Simulation summary

[r²SCAN] A-type La2O3, substitutional Al impurity at the La site, charge +1, C1 but nearly Cs symmetry: interatomic distance d_Al–O from the defect Al, averaged over 4 adjacent O atoms = 1.800 Å, total spin moment m_spin = 1 Bohr magnetons